Within r2SCAN + T-matrix and Boltzmann transport, the point defect S_C in β-SiC (charge +1, 1 unpaired electron, no free-carrier scattering, 1e20 defects/cm³, 300 K, relaxation-time approximation) (remark: this method missed its lab check on dopants that give free carriers; the defect's scattering is probably a little low; leaves out scattering by the defect's spin or reorientation; may not be converged in the phonon mesh; sensitive to a small gap between the defect's levels) is found to have a 50% accumulation frequency of the lattice thermal conductivity of 3.4 THz and a phonon mean free path Λ corresponding to a normalized cumulative thermal conductivity of 50% of 1200 nm.